Calculated properties

[r²SCAN] wurtzite Al₀.₇₅Sc₀.₂₅N with Be on 4.17% of the cation sites and O on 4.17% of the anion sites, cell relaxed to zero stress, single Al₃₄Sc₁₂Be₂N₄₆O₂ SQS, all units switched together via the layered hexagonal phase (remark: not checked against measurements): switching barrier = 133.9 meV per formula unit, energy of the reversed state relative to the start, with the dopants left in place = 6.6 meV per formula unit, spontaneous polarization (half the charge switched along c) = 115.3 μC/cm²
[r2SCAN+rVV10] Mg-doped polar orthorhombic HfO₂ (Pca2₁) with Mg on 3.12% of cation sites and charge-compensating vacancies on 1.56% of O sites, (111) thin film, in-plane biaxial strain +3%, one Hf₃₁MgO₆₃ quasirandom supercell, homogeneous ferroelectric switching along the Pbcm path in which O²⁻ penetrates the cation planes (remark: not checked against measurements): switching barrier = 175.5 meV per formula unit, energy of the reversed state relative to the start, with the dopants left in place = -3.7 meV per formula unit, spontaneous polarization (half the charge switched along c) = 74.0 μC/cm², spontaneous polarization (normal to the film) = 41.7 μC/cm²
[r2SCAN+rVV10] polar orthorhombic (Pca21) Hf₀.₅Zr₀.₅O₂ with Ga on 12.5% of the cation sites and Nb on 12.5% of the cation sites, zero pressure, single Hf₁₂Zr₁₂Ga₄Nb₄O₆₄ SQS realization, lowest switching path found with all atoms free to move independently, 32 f.u. (remark: not checked against measurements; the saddle is unconfirmed): switching barrier = 5.2 meV per formula unit
[r2SCAN+rVV10] wurtzite GaN with 4.17% La on the cation sublattice, cell relaxed to zero stress, single Ga₄₆La₂N₄₈ SQS, all units switched together via the layered hexagonal phase (remark: not checked against measurements): switching barrier = 469.0 meV per formula unit, energy of the reversed state relative to the start, with the dopants left in place = 0.0 meV per formula unit, spontaneous polarization (half the charge switched along c) = 131.0 μC/cm²
[r2SCAN+rVV10] polar orthorhombic ZrO₂ (space group 29) with a cation-site Ce fraction of 6.25%, (001) film, εxx = εyy = -3%, single SQS cell (Zr₃₀Ce₂O₆₄), lowest unconstrained switching pathway found, 32 f.u. switched (remark: not checked against measurements; the path passes a structure below both polar states): switching barrier = 27.7 meV per formula unit
[r²SCAN] polar orthorhombic (Pca21) HfO₂ with La on 6.25% of the cation sites and Ta on 6.25% of the cation sites, zero stress, single Hf₂₈La₂Ta₂O₆₄ SQS cell, homogeneous polarization switching with polar and spacer layers interchanged (remark: not checked against measurements; another path to the same state is lower): switching barrier = 42.2 meV per formula unit
[r2SCAN+rVV10] Sb-doped polar orthorhombic HfO₂ (Pca2₁) with Sb on 18.8% of cation sites and charge-compensating vacancies on 4.69% of O sites, zero stress, single Hf₂₆Sb₆O₆₁ SQS cell, homogeneous polarization switching with polar and spacer layers interchanged (remark: not checked against measurements; another path to the same state is lower): switching barrier = 60.6 meV per formula unit
[r²SCAN] V-doped polar orthorhombic (Pca2_1) ZrO₂ with V on 12.5% of the cation sites and compensating vacancies on 3.12% of the cation sites, zero pressure, single Zr₂₇V₄O₆₄ SQS realization, lowest switching path found with all atoms free to move independently, 32 f.u. (remark: not checked against measurements): switching barrier = 27.1 meV per formula unit
[GGA-PBEsol] Al- and F-doped o-ZrO₂ (Pca2₁), Al on 6.25% of cation sites and F on 3.12% of anion sites, no applied stress, one quasirandom Zr₃₀Al₂O₆₂F₂ supercell, single-domain homogeneous reversal by way of the T phase (P4_2/nmc) (remark: not checked against measurements): switching barrier = 41.7 meV per formula unit, energy of the reversed state relative to the start, with the dopants left in place = 24.1 meV per formula unit, spontaneous polarization (half the charge switched along c) = 45.8 μC/cm²
[r2SCAN+rVV10] wurtzite Al₀.₈₃Sc₀.₁₇N with 4.17% Lu on the cation sublattice, cell relaxed to zero stress, single Al₃₈Sc₈Lu₂N₄₈ SQS, all units switched together via the layered hexagonal phase (remark: not checked against measurements): switching barrier = 151.6 meV per formula unit, energy of the reversed state relative to the start, with the dopants left in place = 1.0 meV per formula unit, spontaneous polarization (half the charge switched along c) = 120.9 μC/cm²
[HSE06 on r2SCAN+rVV10 geometries] wurtzite GaN with 16.7% Sc on the cation sublattice, (0001) layer under equibiaxial strain of -2%, one Ga₄₀Sc₈N₄₈ special quasi-random cell, domain-wall-free polarity inversion through the h-BN-like layered structure (remark: not checked against measurements): switching barrier = 560.3 meV per formula unit
[HSE06 on r2SCAN+rVV10 geometries] wurtzite AlN with Mg on 8.33% of the cation sites and O on 8.33% of the anion sites, zero pressure, single Al₄₄Mg₄N₄₄O₄ SQS realization, lowest switching path found with all atoms free to move independently, 48 f.u. (remark: not checked against measurements): switching barrier = 77.8 meV per formula unit
[DFT-LDA] Be-doped polar orthorhombic Hf₀.₅Zr₀.₅O₂ (Pca2₁) with Be on 3.12% of cation sites and charge-compensating vacancies on 1.56% of O sites, no applied stress, one quasirandom Zr₁₆Hf₁₅BeO₆₃ supercell, single-domain homogeneous reversal by way of the T phase (P4_2/nmc) (remark: not checked against measurements): switching barrier = 34.9 meV per formula unit, energy of the reversed state relative to the start, with the dopants left in place = 15.5 meV per formula unit, spontaneous polarization (half the charge switched along c) = 49.5 μC/cm²
[r2SCAN+rVV10] polar orthorhombic (Pca21) Hf0.5Zr0.5O2 with La on 6.25% of the cation sites and compensating vacancies on 1.56% of the O sites, (001) film at +1% biaxial strain, one quasi-random Hf15Zr15La2O63 cell, uniform polarization reversal through the tetragonal structure (remark: not checked against measurements; the tetragonal structure is no minimum here, so the path may pass by others): switching barrier = 62.0 meV per formula unit, energy of the reversed state relative to the start, with the dopants left in place = 40.2 meV per formula unit, spontaneous polarization (half the charge switched along c) = 43.5 μC/cm²
[GGA-PBEsol] wurtzite Al₀.₈₃Sc₀.₁₇N with 12.5% Gd on the cation sublattice, cell relaxed to zero stress, single Al₃₄Sc₈Gd₆N₄₈ SQS, all units switched together via the layered hexagonal phase (remark: not checked against measurements): switching barrier = 122.9 meV per formula unit, energy of the reversed state relative to the start, with the dopants left in place = -0.9 meV per formula unit
[HSE06 on r2SCAN+rVV10 geometries] polar orthorhombic (Pca21) ZrO2 with Nd on 6.25% of the cation sites and compensating vacancies on 1.56% of the O sites, stress-free, one quasi-random Zr30Nd2O63 cell, lowest unconstrained path found for polarization reversal in 32 formula units (remark: not checked against measurements): switching barrier = 26.7 meV per formula unit